{"compound": "WCr3O8", "space_group": "Cmmm", "method": "GGA-PBEsol", "density of states within about 0.4 eV of the Fermi level [states/eV per atom]": 0.291, "spin polarisation near the Fermi level [%]": 69.10, "largest spin moment on one atom [μB]": 2.492}
{"compound": "FeNi2O4", "space_group": "Fd-3m, cubic", "system": "-1.5% (001) biaxial strain", "method": "LDA (VWN)", "remark": "doubtful", "density of states within about 0.4 eV of the Fermi level [states/eV per atom]": 0.750}
{"compound": "W2Nb2Se7Te", "space_group": "Pm, monoclinic", "method": "r2SCAN+rVV10", "density of states within about 0.4 eV of the Fermi level [states/eV per atom]": 0.417}
{"compound": "Ag2Li4BiSb", "space_group": "P4/nmm", "system": "-0.5% uniaxial strain along [100]", "method": "GGA-PBEsol", "density of states within about 0.4 eV of the Fermi level [states/eV per atom]": 0.177, "energy relative to the unstrained cell [meV/atom]": 0.102, "uniaxial stress, positive in tension [GPa]": -0.381}
{"compound": "Mg5CuO6", "space_group": "P2/m", "method": "GGA-PBE", "density of states within about 0.4 eV of the Fermi level [states/eV per atom]": 0.196, "spin polarisation near the Fermi level [%]": -83.94, "largest spin moment on one atom [μB]": 0.594}
{"compound": "InLi7O4", "space_group": "Pmmm, orthorhombic", "method": "PBE+D3(BJ)", "density of states within about 0.4 eV of the Fermi level [states/eV per atom]": 0.230}
{"compound": "CoAgAl2", "space_group": "P3m1", "method": "GGA-PBEsol", "density of states within about 0.4 eV of the Fermi level [states/eV per atom]": 0.598, "spin polarisation near the Fermi level [%]": -35.86, "largest spin moment on one atom [μB]": 1.798}
{"compound": "WTiS3Se", "space_group": "Cm", "method": "PBE+D3(BJ)", "density of states within about 0.4 eV of the Fermi level [states/eV per atom]": 0.527}
{"compound": "Hf3P4", "space_group": "I-43d", "method": "GGA-PBEsol", "density of states within about 0.4 eV of the Fermi level [states/eV per atom]": 0.188}
{"compound": "CoNiSb6", "space_group": "C2/m, monoclinic", "system": "+2% biaxial strain in (001), no Poisson relaxation", "method": "GGA-PBEsol", "density of states within about 0.4 eV of the Fermi level [states/eV per atom]": 0.417, "energy relative to the unstrained cell [meV/atom]": 11.72, "mean in-plane stress, positive in tension [GPa]": 3.641}
{"compound": "TaSi3C4", "space_group": "P3m1, trigonal", "method": "DFT-LDA", "density of states within about 0.4 eV of the Fermi level [states/eV per atom]": 0.159}
{"compound": "Hf3Zr2TiN6", "space_group": "C2/m", "system": "+3.6% uniaxial strain along [001], other dimensions held", "method": "GGA-PBEsol", "density of states within about 0.4 eV of the Fermi level [states/eV per atom]": 0.337, "energy relative to the unstrained cell [meV/atom]": 19.32, "uniaxial stress, positive in tension [GPa]": 15.30}
{"compound": "ZrTiSe2S2", "space_group": "P3m1, trigonal", "system": "+1% biaxial strain in (0001), no Poisson relaxation", "method": "DFT-LDA", "density of states within about 0.4 eV of the Fermi level [states/eV per atom]": 0.243}
{"compound": "MnFe2Si", "space_group": "R-3m, rhombohedral", "system": "-1% (11-20) biaxial strain", "method": "GGA-PBE", "remark": "doubtful", "density of states within about 0.4 eV of the Fermi level [states/eV per atom]": 0.732, "largest spin moment on one atom [μB]": 2.526, "energy relative to the unstrained cell [meV/atom]": 3.333, "mean in-plane stress, positive in tension [GPa]": -4.894}
{"compound": "W2GeSi3", "space_group": "C2/m, monoclinic", "system": "under uniaxial strain of +1% in the [100] direction", "method": "GGA-PBEsol", "density of states within about 0.4 eV of the Fermi level [states/eV per atom]": 0.170, "energy relative to the unstrained cell [meV/atom]": 1.998, "uniaxial stress, positive in tension [GPa]": 4.567}
{"compound": "Sr3Rh2S7", "space_group": "I4/mmm, tetragonal", "method": "optB88-vdW", "density of states within about 0.4 eV of the Fermi level [states/eV per atom]": 0.510}